Calculated properties

PBE0-D3(BJ)//ωB97X-D3(BJ) run on dissociative (e,2e) reaction of gas-phase HCN leading to neutral CH and the N⁺ ion, parent molecule: hydrogen cyanide finished: thermodynamic energy threshold E_thr at 0 K = 24.31 eV
CCSD(T)//ωB97X-D3(BJ) run on gas-phase ion-pair formation e⁻ + PhCOOH → C7H5O2⁺ (SMILES [O]C(=O)c1ccccc1) (rearranged) + H⁻ + e⁻, parent molecule: benzoic acid (remark: not checked against measurements) finished: thermodynamic energy threshold E_thr at 0 K = 11.37 eV
PBE0-D3(BJ)//ωB97X-D3(BJ) run on As⁺ + S + 2e⁻ channel of gas-phase AsS electron ionization (remark: not checked against measurements; an atom's spin-orbit lowering may be too small) finished: thermodynamic energy threshold E_thr at 0 K = 13.82 eV
B2GP-PLYP-D3(BJ)//ωB97X-D3(BJ) run on the gas-phase dissociative electron attachment e⁻ + SiH3(OPh) → SiH2(OPh) + H⁻ (remark: not checked against measurements) finished: thermodynamic energy threshold E_thr at 0 K = 3.34 eV
ωB97M-V//ωB97X-D3(BJ) run on the gas-phase dissociative ionization e⁻ + HSCH2CH2SH → HSCHCH2SH + H⁺ + 2 e⁻, parent molecule: 1,2-ethanedithiol (remark: not checked against measurements) finished: thermodynamic energy threshold E_thr at 0 K = 17.38 eV
r2SCAN-D4//ωB97X-D3(BJ) run on the gas-phase dissociative electron attachment e⁻ + CFI → CF⁻ + I (remark: not checked against measurements) finished: thermodynamic energy threshold E_thr at 0 K = 1.40 eV
CCSD(T)//ωB97X-D3(BJ) run on electron-impact cracking of CHFBr2 gas to CHFBr⁺ + Br + 2e⁻ finished: thermodynamic energy threshold E_thr at 0 K = 11.04 eV
r2SCAN-D4//ωB97X-D3(BJ) run on electron-impact cracking of NbOBr3 gas to NbBr3⁺ + O + 2e⁻ (remark: not checked against measurements) finished: thermodynamic energy threshold E_thr at 0 K = 15.26 eV
B2GP-PLYP-D3(BJ)//ωB97X-D3(BJ) run on the gas-phase ion-pair formation e⁻ + SnH(NMe2) → Sn(NMe2)⁺ + H⁻ + e⁻ (remark: not checked against measurements) finished: thermodynamic energy threshold E_thr at 0 K = 8.36 eV
r2SCAN-D4//ωB97X-D3(BJ) run on gas-phase dissociative electron attachment e⁻ + TiMeCl → TiMe⁻ + Cl (remark: not checked against measurements) finished: thermodynamic energy threshold E_thr at 0 K = 4.39 eV
r2SCAN-D4//ωB97X-D3(BJ) run on the gas-phase dissociative ionization e⁻ + Ir(OMe) → Ir⁺ + OCH3 + 2 e⁻ (remark: not checked against measurements; a ground state's spin is unsure) finished: thermodynamic energy threshold E_thr at 0 K = 11.81 eV
ωB97M-V//ωB97X-D3(BJ) run on gas-phase dissociative electron attachment e⁻ + NiF(acac) → NiF⁻ + acac, acac: acetylacetonato (remark: not checked against measurements; a ground state's spin is unsure; an electronic state is unsure) finished: thermodynamic energy threshold E_thr at 0 K = 2.76 eV
PBE0-D3(BJ)//ωB97X-D3(BJ) run on gas-phase dissociative electron attachment e⁻ + InMeCl2 → InMeCl + Cl⁻ (remark: not checked against measurements) finished: thermodynamic energy threshold E_thr at 0 K = 0.36 eV
B2GP-PLYP-D3(BJ)//ωB97X-D3(BJ) run on dissociative electron attachment to gas-phase RuF producing Ru⁻ and F (remark: not checked against measurements; includes a large, rough spin-orbit shift; an atom's spin-orbit lowering may be too small) finished: thermodynamic energy threshold E_thr at 0 K = 3.41 eV
PBE0-D3(BJ)//ωB97X-D3(BJ) run on dissociative ionization channel e⁻ + ClNO2 → ClNO⁺ + O + 2e⁻ (gas phase, cation as an ion–neutral complex) (remark: not checked against measurements) finished: thermodynamic energy threshold E_thr at 0 K = 13.90 eV
ωB97M-V//ωB97X-D3(BJ) run on electron-impact cracking of HfCl4(CO) gas to HfCl3(CO)⁺ + Cl + 2e⁻ (remark: not checked against measurements) finished: thermodynamic energy threshold E_thr at 0 K = 11.84 eV
PBE0-D3(BJ)//ωB97X-D3(BJ) run on electron-impact ion-pair formation from gas-phase WOBr3 giving WOBr2⁺ and Br⁻ (remark: not checked against measurements) finished: thermodynamic energy threshold E_thr at 0 K = 8.44 eV
PBE0-D3(BJ)//ωB97X-D3(BJ) run on dissociative electron capture by gaseous SnF2(OH) to form the SnF2⁻ anion and neutral OH (remark: not checked against measurements) finished: thermodynamic energy threshold E_thr at 0 K = 0.46 eV
r2SCAN-D4//ωB97X-D3(BJ) run on O-loss channel forming OsO3⁻ in DEA to gaseous OsO4 (remark: not checked against measurements) finished: thermodynamic energy threshold E_thr at 0 K = 2.72 eV
PBE0-D3(BJ)//ωB97X-D3(BJ) run on gas-phase dissociative ionization e⁻ + Ca(allyl)2 → Ca(allyl)⁺ + allyl + 2 e⁻ (remark: not checked against measurements) finished: thermodynamic energy threshold E_thr at 0 K = 7.70 eV
ωB97M-V//ωB97X-D3(BJ) run on dissociative (e,2e) reaction of gas-phase MnCl(CO)3 leading to neutral Mn(CO)3 and the Cl⁺ ion (remark: not checked against measurements) finished: thermodynamic energy threshold E_thr at 0 K = 17.19 eV
B2GP-PLYP-D3(BJ)//ωB97X-D3(BJ) run on the gas-phase ion-pair formation e⁻ + SeH(NCO) → Se(NCO)⁺ + H⁻ + e⁻ (remark: not checked against measurements) finished: thermodynamic energy threshold E_thr at 0 K = 11.39 eV
r2SCAN-D4//ωB97X-D3(BJ) run on dissociative (e,2e) reaction of gas-phase RuF3(NH2) leading to neutral RuF2(NH2) and the F⁺ ion (remark: not checked against measurements; a ground state's spin is unsure) finished: thermodynamic energy threshold E_thr at 0 K = 21.60 eV
B2GP-PLYP-D3(BJ)//ωB97X-D3(BJ) run on the gas-phase dissociative ionization e⁻ + NbI3 → NbI2⁺ + I + 2 e⁻ (remark: not checked against measurements; includes a large, rough spin-orbit shift) finished: thermodynamic energy threshold E_thr at 0 K = 10.58 eV